According to r2SCAN+D3(BJ)-ATM, monoclinic RbAgZnS2 (C2/c) has a mean electronic dielectric constant ε∞ of 5.175 and a zero-frequency electronic refractive index (directional average) of 2.275.
According to LDA (VWN), tetragonal LaAgMgAl4 (P4/mmm) has a DOS near EF (about ±0.2 eV) of 0.392 states/eV per atom.
According to r²SCAN, monoclinic Hf2ZrS6 (Cm) (+2% [100] uniaxial strain, lateral dimensions fixed) has a static relative permittivity of 34.
According to r²SCAN, BePb3S2Te2 (R3m) has a mean atomic volume of 33 A^3/atom.
According to HSE06, monoclinic Ta6O (C2/m) (+1.2% (001) biaxial strain) has a calculated energy gap of 0.0 eV.
According to PBEsol, tetragonal MgHfZrPd (P4mm) has a DOS near EF (about ±0.2 eV) of 0.565 states/eV per atom, an average band velocity magnitude at EF of 4.582 10⁵ m/s, an isotropic shear modulus μ (Hill approximation) of 45.29 GPa, a Young's modulus E in the Hill approximation of 117.0 GPa, a c11 of 162.5 GPa and a c12 of 65.57 GPa.
At the PBEsol level, rhombohedral ordered In0.5Al0.5P0.25Sb0.75 (R3m) (-1% (0001) biaxial strain) (remark: without LO-TO splitting) shows a highest optical phonon frequency at Γ of 406 cm⁻¹.
At the PBEsol level, rhombohedral Au2InCuSb2 (R3m) shows a mean atomic volume of 22 A^3/atom.
According to SevenNet-l3i5 (machine-learned potential), YAlO3 perovskite (uniaxial strain ∥ [100]: +2.4%) has an elastic strain energy of 3.948 meV per atom and a σ (uniaxial, tension positive) of 5.021 GPa.
At the LDA level, ScNiZn4 (P-6m2) shows an E_form of -0.3 eV atom⁻¹.
According to MACE-MPA-0 (machine-learned potential), orthorhombic WCuAl (Imma) has an isotropic shear modulus μ (Hill approximation) of 94.00 GPa, a Young's modulus E in the Hill approximation of 246.3 GPa, a ν_VRH of 0.310, a speed of sound (longitudinal, polycrystalline) of 5.525 km/s, a transverse elastic wave velocity in the polycrystal of 2.898 km/s and a Debye temperature from elastic constants of 404.6 K.
According to rev-vdW-DF2, orthorhombic TiRhPdCu (Pmmm) (at the lattice parameters of ZrRhPdCu) has a DOS near EF (about ±0.2 eV) of 0.333 states/eV per atom and an average band velocity magnitude at EF of 2.884 10⁵ m/s.
At the r2SCAN+D3(BJ) level, VNbO5 (P4/nmm) shows an E_form of -2.6 eV atom⁻¹.
According to r²SCAN, RbH (P63/mmc) has a unit-cell parameter a of 4.122 Å, a c of 7.224 Å, a mass density of 2.702 g/cm^3, a mean nearest-neighbour (NN) spacing of 2.988 Å and a mean separation ⟨d⟩ between rubidium and its 6 closest neighbors of 2.988 Å. Experimentally, RbH (cubic, Fm-3m) has a density of 2.6 g/cm³ (298 K).
According to PET-OMat-S (machine-learned potential), monoclinic Ba2LiMgAu4Zn4 (C2/m) has an E_form of -0.5 eV atom⁻¹.
At the AFQMC level, zinc-blende PbTe (F-43m) shows a cohesion energy of 2.955 eV atom⁻¹. In the lab, PbTe (Fm-3m) shows a cohesive energy of 465 kJ/mol, or 2.41 eV per atom (heats of formation).